DFT results

compound; space group; case; functional; remark; result
Ba2CaF6; Immm; (010) surface, 11.9 Å film; optB88-vdW; -; calculated E_g (direct) 3.020 eV
MgPb4S2Se3(11-20); R3m, #160; thickness t = 8.3 Å; DFT-PBEsol; doubtful: the cells may differ in a second way, such as a distortion that only some of them made, so their differences needn't come from the stated change; calculated E_g (direct) 1.492 eV
ZrSn2SSe5; Cm, #8; free-standing 2D crystal, layer count 1; HSE12s; -; calculated E_g (direct) 1.571 eV
CsRbPdS2(010); Imm2, #44; thickness t = 11.0 Å; DFT-HSE06; -; calculated E_g (direct) 1.845 eV
HgZn2Se2Te; P3m1, #156; -; DFT-HSE06; -; "calculated E_g (direct) 0.863 eV; hole conductivity effective mass (directional harmonic mean) 0.196 m_0"
cesium uranate (Cs2UO4); I4/mmm, #139; (100) face, thickness t = 8.7 Å; r2SCAN+D3(BJ)-ATM; -; calculated E_g (direct) 1.647 eV
ordered In0.5Ga0.5Te; P-3m1, #164; free-standing 2D crystal, layer count 2; optB88-vdW; -; calculated E_g (direct) 0.950 eV
YLuO3(11-20); R3c, #161; thickness t = 8.5 Å; WC; -; calculated E_g (direct) 3.365 eV
Ca2BiF(001); P2_1/c, #14; thickness t = 10.3 Å; r2SCAN+D3(BJ)-ATM; -; calculated E_g (direct) 1.934 eV
Sn2OFBr; Cmme; (110) surface, 10.3 Å film; DFT (LDA); -; calculated E_g (direct) 2.049 eV
NaLi4NBr2(11-20); R-3m, #166; thickness t = 7.6 Å; DFT (LDA); -; calculated E_g (direct) 1.192 eV
Ga4TeSeS2; Pm, #6; free-standing 2D crystal, layer count 1; GW (G0W0 from r2SCAN); -; calculated E_g (direct) 3.086 eV
Ca2CdO3; -; (001) slab, ~10 Å slab cut parallel to {110} of the cubic parent structure, with Sr occupying the outermost Ca sites; DFT-r2SCAN; -; calculated E_g (direct) 1.576 eV
Zn6S5Se; C2, #5; -; HSE12; -; calculated E_g (direct) 3.431 eV
ordered Cs0.4Li0.6At(010); C2/m, #12; thickness t = 4.8 Å; DFT-r2SCAN; -; calculated E_g (direct) 4.141 eV
MgHg3SeTe3(11-20); R3m, #160; thickness t = 11.3 Å; WC; -; calculated E_g (direct) 0.887 eV
Sr2RuH6; Fm-3m; (110) surface, 8.0 Å film; DFT-HSE06; -; calculated E_g (direct) 2.848 eV
CaPb2Br6; C2/m; sheet, 1 layer; GW (G0W0 from r2SCAN); -; calculated E_g (direct) 5.629 eV
SrSnTeO6(11-20); P312, #149; thickness t = 5.3 Å; HISS+SOC; -; calculated E_g (direct) 4.612 eV
ordered Hg0.75Zn0.25Te(100); I-42m, #121; thickness t = 16.0 Å; GAM; -; calculated E_g (direct) 0.773 eV
Ca2PdH4(100); I4/mmm, #139; thickness t = 7.0 Å; DFT-r2SCAN; -; calculated E_g (direct) 0.199 eV
In2SnMoO8; Cmmm; -; DFT-HSE06; -; calculated E_g (direct) 2.622 eV
Sr2CdO3; P-3m1; (10-10) surface, 15.4 Å film; SCAN+rVV10; doubtful: the cells may differ in a second way, such as a distortion that only some of them made, so their differences needn't come from the stated change; calculated E_g (direct) 1.693 eV
BaYNO(100); Pca2_1, #29; thickness t = 7.1 Å; HISS; -; calculated E_g (direct) 2.104 eV
Pt3SeS5; Cm; sheet, 1 layer; rev-vdW-DF2; -; calculated E_g (direct) 1.810 eV
Si2GeSn; Fmm2; (010) surface, 14.5 Å film, hydrogen-capped; HISS; -; calculated E_g (direct) 1.372 eV
Al5PSb4; R3m; (11-20) surface, 4.3 Å film; HISS; -; calculated E_g (direct) 2.564 eV
strontium zirconium selenide (SrZrSe3); Pnma, #62; (010) face, thickness t = 3.9 Å; DFT-HSE06; -; calculated E_g (direct) 2.506 eV
K2NaNbSe4; I-42m; (001) surface, 10.9 Å film; DFT-HSE06; -; calculated E_g (direct) 2.253 eV
ordered In0.25Al0.75Sb(11-20); R3m, #160; thickness t = 8.8 Å; DFT-HSE06; -; calculated E_g (direct) 1.756 eV
NaCoNi2O6(100); C2/m, #12; thickness t = 9.3 Å; HSE12s; -; calculated E_g (direct) 1.883 eV
Zn2ZrF8; C2/m, #12; -; DFT-HSE06; -; calculated E_g (direct) 7.374 eV